Calculated properties

r2SCAN+U gives Cs2U3TaO12 [C2/m] a formation energy per atom of -3.14 eV atom⁻¹.

r2SCAN gives silver palladium iridium oxide (AgPdIrO6) [P-31c, #163] a formation energy per atom of -0.46 eV atom⁻¹.

r2SCAN gives Sr2Cu3Si2 [C2/m] a formation energy per atom of -0.24 eV atom⁻¹.

r2SCAN predicts that sodium mercury fluoride (Na6HgF12) [R-3, #148] has a formation energy per atom of -2.11 eV atom⁻¹.

r2SCAN gives BaSrCa2Zn intermetallic [P4/mmm, #123] a formation energy per atom of -0.04 eV atom⁻¹.

r2SCAN+U gives Ra2ScNpO6 [Fm-3m] a formation energy per atom of -3.42 eV atom⁻¹.

r2SCAN predicts that Zn2Al2Sn intermetallic [I4/mmm, #139] has a formation energy per atom of 0.14 eV atom⁻¹.

r2SCAN+rVV10 gives Rb2ReOCl5 [I4mm] a formation energy per atom of -1.69 eV atom⁻¹.

r2SCAN+rVV10 gives C18H17NO4 [P-1, #2] a formation energy per atom of -0.22 eV atom⁻¹.

r2SCAN+rVV10 gives Cd1 H2 O8 S2 [P2_1/c, #14] a formation energy per atom of -1.40 eV atom⁻¹.

r2SCAN+rVV10 predicts that barium nickel bismuth nitride (Ba2NiBiN) [P4/mmm, #123] has a formation energy per atom of -0.74 eV atom⁻¹.

r2SCAN gives La5Ni5Zn2 intermetallic [C2/m, #12] a formation energy per atom of -0.26 eV atom⁻¹.

r2SCAN predicts that Sc2TiPt3 intermetallic [Immm, #71] has a formation energy per atom of -1.23 eV atom⁻¹.

r2SCAN predicts that Y [R-3m, #166] has a formation energy per atom of 0.02 eV atom⁻¹.

r2SCAN gives calcium nickel arsenide (Ca3Ni2As3) [Cmcm, #63] a formation energy per atom of -0.95 eV atom⁻¹.

r2SCAN+rVV10 predicts that Ge1 H1 Rb1 [P2_1/m, #11] has a formation energy per atom of -0.23 eV atom⁻¹.

r2SCAN predicts that vanadium gallium phosphide (V6GaP) [Pm-3, #200] has a formation energy per atom of -0.46 eV atom⁻¹.

r2SCAN predicts that ordered Ba0.5Ca0.5Si [Amm2, #38] has a formation energy per atom of -0.53 eV atom⁻¹.

r2SCAN gives Ca3Au8Sn3 intermetallic [C2/m, #12] a formation energy per atom of -0.55 eV atom⁻¹.

r2SCAN+rVV10 predicts that IrBi2 intermetallic [Pnnm, #58] has a formation energy per atom of -0.03 eV atom⁻¹.

r2SCAN+rVV10 predicts that C2H10AlB5N2O10 [Pc, #7] has a formation energy per atom of -1.59 eV atom⁻¹.

r2SCAN predicts that rhodium selenide (Rh3Se4) [C2/m, #12] has a formation energy per atom of -0.46 eV atom⁻¹.

r2SCAN gives Fr1 I1 O8 P2 [C2/m, #12] a formation energy per atom of -1.67 eV atom⁻¹.

r2SCAN predicts that La5Ag4 [C2/m] has a formation energy per atom of -0.20 eV atom⁻¹.

r2SCAN gives Mg2PtCu intermetallic [P4/mmm, #123] a formation energy per atom of -0.50 eV atom⁻¹.

r2SCAN gives Co2 Ge1 N1 Sr1 [Cmcm, #63] a formation energy per atom of -0.41 eV atom⁻¹.

r2SCAN predicts that LaRh2SnGe [P4/nmm] has a formation energy per atom of -0.90 eV atom⁻¹.

r2SCAN predicts that Sr5In2Ga intermetallic [Pbam, #55] has a formation energy per atom of -0.38 eV atom⁻¹.

r2SCAN gives Ti3NbFe4 intermetallic [P4/mmm, #123] a formation energy per atom of -0.14 eV atom⁻¹.

r2SCAN predicts that Sr2NiIrZn6 intermetallic [R-3m, #166] has a formation energy per atom of -0.32 eV atom⁻¹.

r2SCAN predicts that Sr3In8 intermetallic [Immm, #71] has a formation energy per atom of -0.49 eV atom⁻¹.

r2SCAN+rVV10 predicts that LuICl2 [C2/m] has a formation energy per atom of -2.26 eV atom⁻¹.